formula & symmetry & case & theory & remark & result \\
\hline
YBiSe (yttrium bismuth selenide) & #129 & - & MACE-MPA-0 (machine-learned potential) & - & lowest optical phonon frequency at Γ (imaginary shown as negative) 44.66 cm^-1 \\
RbAuSe & Cmcm & (100) surface, 10.1 Å film & PBEsol & - & surface formation energy 0.2 J m⁻² \\
InGa3N2As2 & #35 & N-site C (CN), 1 out of 8 & PBEsol & - & DOS near EF (about ±0.4 eV) 0.179 states/eV per atom \\
Sr-Ca-Al compound Sr3CaAl8 & #156 & - & r2SCAN & - & a-axis lattice constant 5.819 Å; c 9.414 Å \\
MgNi2Al & Fm-3m & (110) surface, 6.2 Å film & mBEEF & - & electron work function 4.5 eV \\
Mg-Ag-Cu compound Mg2Ag5Cu & #55 & Mg-site Au (AuMg), 1 out of 8 & r²SCAN+SOC & - & DOS near EF (about ±0.4 eV) 0.269 states/eV per atom \\
Ir-Rh-Zn compound IrRh6Zn & #123 & Rh-site Cu (CuRh) (next to 4 Ir and 8 Rh), 1 out of 24 & LDA & - & DOS near EF (about ±0.4 eV) 1.045 states/eV per atom \\
Li2MgZrSeS3 & #6 & - & PBEsol & - & cell volume per atom 18 A^3/atom \\
ZnInPS(11-20) surface & #160 & 16.0-Å-thick slab & LDA & - & valence band maximum below the vacuum level 5.5 eV \\
Cu3BiO4 (copper bismuth oxide) & #223 & neutral H interstitial (H(i)), cell size N_atoms = 32 & r2SCAN & - & DOS near EF (about ±0.4 eV) 0.376 states/eV per atom \\
MgLaPt & P4/nmm & (100) surface, 10.5 Å film & r2SCAN & - & mean nearest-neighbour (NN) spacing 2.849 Å; slab thickness between the outermost nuclei 8.958 Å; shortest interatomic distance 2.689 Å \\
Ti4Fe3Pd & P4/mmm & neutral Pd vacancy, 32-atom cell & r2SCAN & doubtful & maximum atomic displacement in the host lattice 0.115 Å \\
Cu2ZnBr4 & P-42m & - & PBEsol & - & incompressibility 28 GPa \\
Al5As3PSb & #8 & - & r2SCAN & - & ΔHf -0.6 eV per atom \\
Sc-Ir-In compound Sc5IrIn4 & #123 & (110) slab, 8.9-Å-thick slab & r2SCAN & - & electron work function 3.9 eV \\
Hf-Co-Bi compound Hf4CoBi2 & #15 & Co-site Ir (IrCo), 1 out of 4 & PET-OMat-S (machine-learned potential) & - & substitution energy E_sub -1.3 eV \\
La4As2SbBi & #10 & La-site Sr (SrLa) (next to 3 As, 2 Bi and 1 Sb), 1 out of 16 & SevenNet-0 (machine-learned potential) & - & substitution energy E_sub 0.7 eV \\
Y6In2O (yttrium indium oxide) & #225 & neutral In vacancy defect (VIn), cell size N_atoms = 36 & BEEF-vdW & - & DOS near EF (about ±0.4 eV) 0.984 states/eV per atom \\
Y-Ag-Mg-Ga compound Y2Ag2MgGa2 & #12 & - & r2SCAN & - & incompressibility 72 GPa \\
Ti3Ir2CuGaAl2 & #38 & - & LDA & - & DOS near EF (about ±0.2 eV) 0.462 states/eV per atom \\
MgNiO3 (magnesium nickel oxide) & #62 & (100) slab, 10.2-Å-thick slab & r²SCAN+rVV10 & - & surface formation energy 2.0 J m⁻² \\
RbLiCl2 & P4/nmm & neutral Cl interstitial, 32-atom cell & evGW0@r²SCAN & - & theoretical energy gap between occupied and unoccupied states 3.941 eV \\
CdHg2SeTe2(100) surface & #44 & 4.5-Å-thick slab & HISS+SOC & - & valence band maximum below the vacuum level 5.8 eV \\
Ti-V-Mo compound Ti2VMo2 & #166 & Ti-site Ta (Ta(Ti)), 1 out of 14 & r²SCAN+SOC & - & substitution energy E_sub 0.0 eV \\